With RPBE at r2SCAN's lattice, we obtain for a pair made of a Ge-on-Si substitution and interstitial H in alpha-quartz SiO2 (charge -1, C1 symmetry, local vibrational mode: the highest of 2, mainly a stretch of O-H) (remark: the structure may be metastable in r2SCAN; rough, as the stretch pulls hard on its neighbours) a harmonic vibrational frequency of 3216 cm⁻¹. With PBEsol, we obtain for the band of the bend of SiH bonded to Si (mixed with the bend of SiH bonded to three Si; one mode per cell) at the reacting site after the step SiH2Cl* → SiH* + HCl(g) (at two bonded surface atoms (Si-SiH2Cl and Si-H)) on otherwise H-terminated Si(110) (in-plane cell area of 1.3 nm²) (remark: the product may have lower forms) a harmonic frequency of 590 cm⁻¹. Calculations on the band of the bend of OH bonded to two Al and Mo (mixed with the bend of OH bonded to two Al; the highest in wavenumber of 4 such; one mode per cell) at the reacting site after the step O-H* + MoOCl4 → O-MoOCl3* + HCl on hydroxylated α-Al2O3(0001) (15.3 bridging OH/nm²) (in-plane cell area of 1.4 nm²) with rev-vdW-DF2 (remark: such values missed their lab check in r2SCAN+rVV10; the product may have lower forms) yield a harmonic frequency of 1135 cm⁻¹. With r2SCAN, we obtain for interstitial N in monoclinic ZrO2 [#14] (charge +1, C1 symmetry, local vibrational mode: the only one) (remark: its lab check passed, but had no case like this) a harmonic vibrational frequency of 884 cm⁻¹, a localised-mode wavenumber in the harmonic approximation for ¹⁵N rather than ¹⁴N on the defect's N site of 869 cm⁻¹ and an ω_harm (¹⁶O→¹⁸O, one O at 1.45 Å from defect N) of 869 cm⁻¹. Calculations on the band of the antisymmetric N-H stretch of weakly hydrogen-bonded NH2 bonded to Si (2 modes per cell) at the reacting site before the step N-H* + SiMe2(NMe2)2 → N-SiMe2(NMe2)* + HNMe2 on β-Si3N4(0001) surface terminated with 6.0 NH2 and 6.0 NH per nm² (in-plane cell area of 1.5 nm²) with PBEsol (remark: such values missed their lab check in r2SCAN+rVV10) yield a mean harmonic wavenumber weighted by IR intensity of 3509 cm⁻¹. Calculations on the band of the Hf-O stretch of OH bonded to Hf (mixed with the torsion of OH bonded to Hf; one mode per cell) at the reacting site before the step OH* + EtSH → SEt* + H2O on hydroxylated m-HfO2(-111) with 2.3 terminal and 2.3 bridging OH groups per nm² (in-plane cell area of 1.3 nm²) with r2SCAN+rVV10 (remark: such values missed their lab check in r2SCAN+rVV10) yield a harmonic frequency of 536 cm⁻¹.